Computed values

P42/mnm IrO2(101) on Fm-3m Li2O(111) / r²SCAN+rVV10 (remark: this method failed a lab check: work of separation) / work of separation per unit area 1.29 J/m2
stannite-type Ag<sub>2</sub>ZnSnS<sub>4</sub> (001)/orthorhombic SiS<sub>2</sub> (110) junction, fit 2 / r²SCAN+rVV10 / work of separation per unit area 0.238 J/m2 / closest atomic contact across the interface 2.70 Å / interfacial dipole energy 0.804 eV
fcc Cu (100)/cubic antiperovskite Ca<sub>3</sub>PN (100) junction, fit 3 / r²SCAN+rVV10 (remark: this method failed a lab check: work of separation) / work of separation per unit area 1.47 J/m2
B1 MgO (100)/cubic HfPdSn (110) junction, fit 3 / r²SCAN+rVV10 / work of separation per unit area 0.923 J/m2 / closest atomic contact across the interface 2.06 Å / interfacial dipole energy -1.93 eV
hexagonal BaAg<sub>5</sub> (0001)/orthorhombic NiSi (001) junction / r²SCAN+rVV10 / work of separation per unit area 2.35 J/m2 / closest atomic contact across the interface 2.44 Å / interfacial contact potential -0.521 eV
α-Al (100)/monoclinic SrGa<sub>4</sub>O<sub>7</sub> (110) junction / r²SCAN+rVV10 (remark: this method failed a lab check: work of separation) / work of separation per unit area 1.66 J/m2
tetragonal SrO<sub>2</sub> (001)/kesterite-type Cu<sub>2</sub>ZnSnS<sub>4</sub> (001) junction / r²SCAN+rVV10 / work of separation per unit area 0.486 J/m2 / closest atomic contact across the interface 2.04 Å / interfacial dipole energy -0.958 eV
body-centered cubic K (110)/layered hexagonal MgMoN<sub>2</sub> (10-12) junction / r²SCAN+rVV10 (remark: this method failed a lab check: work of separation) / work of separation per unit area 0.918 J/m2